First-principles data

PBEsol run on BaSrSH₂ in C2/m, #12 finished: hole mass (harmonic mean over directions) = 0.580 m_e, shear modulus (Hill average) = 23.59 GPa, Young's modulus (Hill average) = 59.24 GPa, highest zone-centre vibration of the computed cell = 839.3 cm⁻¹, energy of mixing from Ba2SH2 and Sr2SH2 in the P-3m1 structure = 10.79 meV/atom, Poisson's ratio (Hill average) = 0.256
rVV10 run on HgTeSe₂ in C2/m, #12, neutral vacant Te site (VTe), 36-atom simulation cell, with respect to the elemental phases (remark: doubtful) finished: defect formation energy = 0.94 eV
PBEsol+DMFT run on MgNi3 in C2/m, In substituting for Mg (20-fold site), 1 in 9 finished: largest lasting moment of a d shell in the paramagnet = 0.210 μB, largest instantaneous moment of a d shell = 0.992 μB
HSE12s run on SrMgPd₄Sn₂ in R3̄m, #166, (112̄0) facet, 9.0 Å thick finished: computed band gap = 0.00 eV
PBEsol run on BaMgAsF, slab cut parallel to the (100) plane, film thickness ~11 Å, plane indexed on the ordered lattice finished: lattice constant a = 4.364 Å, lattice constant b = 9.466 Å, mean distance to the nearest neighbour = 2.573 Å, height between the outermost atoms = 8.768 Å
LDA run on SiAsS in P1̄, #2 (remark: doubtful: it includes the strain energy of another functional's geometry) finished: energy of formation = -0.32 eV/atom
r2SCAN run on Ba₃Pd₄Au₄ in I4̄2m, #121, neutral interstitial H (Hᵢ), simulation box of 33 atoms finished: density of states within about 0.4 eV of the Fermi level = 0.195 states/eV per atom
PBEsol run on Mg₂Si in P4/nmm, #129, neutral interstitial O (Oᵢ), simulation box of 24 atoms finished: density of states within about 0.4 eV of the Fermi level = 0.243 states/eV per atom